Computed values

When a surface Hf atom (bonded to 6 O, and to O of the adsorbate; 1.8 Å below the adsorbate-free surface's top heavy atom) beside the adsorbed product of the step (O)2Hf(C5H5)(NMe2)* + H2O → (O)2Hf(C5H5)(OH)* + HNMe2 (earlier: HfCp(NMe2)3 binds at O-H and loses NMe2 as HNMe2, then the grafted group loses NMe2 as HNMe2 to another O-H) on hydroxyl-covered monoclinic HfO2(-111) with OH densities of 2.3 nm⁻² (terminal) and 2.3 nm⁻² (bridging) (coverage 0.76 per nm²) is calculated with r2SCAN+rVV10 (remark: the product may have lower forms), the shortest bond length Hf-O is 2.08 Å, the longest bond length Hf-O is 2.35 Å and the bond length Hf-O (to the adsorbate) is 2.16 Å.